Calculated properties

DFT (r2SCAN) run on orthorhombic Zr6ZnIn5 [Cmmm, #65] finished: shear modulus = 50 GPa, Young's modulus = 128 GPa
r2SCAN+rVV10 run on monoclinic AgZnGaSe3 [Cm, #8] finished: shear modulus = 21 GPa, Young's modulus = 57 GPa
HSEsol run on cubic Hg27PS26 [F-43m, #216] finished: formation energy = -0.23 eV per atom
DFT (r2SCAN) run on trigonal TiNb3Sn2C2 [P3m1, #156] finished: bulk modulus = 151 GPa
DFT (r2SCAN) run on tetragonal Bi2O2Te [I4/mmm, #139], (100)-oriented surface (remark: on (100), O next to Bi, H to O) finished: barrier to splitting adsorbed H2O in r2SCAN = 0.35 eV, transition-state energy for splitting H2O in r2SCAN = -0.242 eV, energy of H2O's fragments side by side in r2SCAN = -0.37 eV
DFT (r2SCAN) run on orthorhombic KGe3As3 [Pbam, #55] finished: formation energy = -0.27 eV per atom
DFT (r2SCAN) run on tetragonal Ti4MnSb2 [I4/mcm, #140] finished: shear modulus = 59 GPa, Young's modulus = 143 GPa
DFT (r2SCAN) run on monoclinic Y2Zr3Ge4 [P21/c, #14], (001)-oriented surface, slab: large finished: adsorption energy of O by r2SCAN = -3.42 eV
the Bethe-Salpeter equation (on r2SCAN's bands) run on trigonal Ba24CrTe15O72 [P3m1, #156], gap: HSE06 finished: binding energy of the lowest singlet exciton by the Bethe-Salpeter equation = 1.791 eV, height of the lowest singlet exciton above the lowest triplet = 171.7 meV
DFT (r2SCAN) run on tetragonal MnCoGa [I4mm, #107] finished: energy of the cheapest swap of two unlike atoms = 0.55 eV
hybrid DFT (HSE06) run on cubic SrSm2O4 [Fd-3m, #227] finished: density = 6.02 g/cm³, energy above competing phases = 25 meV/atom
r2SCANh run on Ag8SnAs7Se16 [P-1] finished: volume = 22.7 Å³ per atom
r2SCAN+rVV10 run on Sc2RhGa [P4/mmm], (102) surface finished: surface energy = 1.57 J/m²
band alignment in G0W0 (on r2SCAN's bands) run on chalcopyrite BeGeP2, (110)-oriented surface, atoms: as cut finished: ionisation energy by G0W0 = 6.06 eV, electron affinity by G0W0 = 4.25 eV
DFT (r2SCAN) run on CeRu4Sb12 [Im-3], (111) surface finished: surface energy = 1.16 J/m²
RPBE run on monoclinic Hf3ZrO [C2/m, #12], (001)-oriented surface (remark: on (001), N next to Hf, H to Hf and Zr) finished: energy of NH3's fragments side by side in RPBE = -2.34 eV
r2SCAN+rVV10, without spin-orbit coupling, at 300 K run on monoclinic GeTeS [P21/c, #14] finished: density-of-states mass of the electrons = 1.77 mₑ, density-of-states mass of the holes = 4.08 mₑ
DFT (r2SCAN) run on hexagonal ScCo6As4 [P-6m2, #187] finished: bulk modulus = 162 GPa
DFT (r2SCAN) run on Sc2RuZn3 [R-3m], (21-31) surface finished: work function = 3.60 eV
DFT (r2SCAN) run on orthorhombic Sr4PdZn3 [Pmm2, #25] finished: calculated band gap = 0.00 eV
DFT (r2SCAN) run on Co2TaGa [Fm-3m], (111) surface finished: surface energy = 2.83 J/m²
hybrid DFT (HSE06) run on monoclinic La2ZrO5 [C2/c, #15] finished: calculated least direct gap = 4.88 eV, density = 6.12 g/cm³
r2SCAN+rVV10 run on rhombohedral BaLa3Te4 [R-3m, #166] finished: density = 6.20 g/cm³, energy above competing phases = 13 meV/atom, cohesive energy = 5.01 eV/atom, states at Fermi level = 0.58 per eV per atom
DFT (r2SCAN) run on orthorhombic Ca7In3O2 [Cmmm, #65], (010)-oriented surface (remark: on the Ca2O side of (010), next to Ca and In) finished: energy of H2's fragments side by side in r2SCAN = -0.93 eV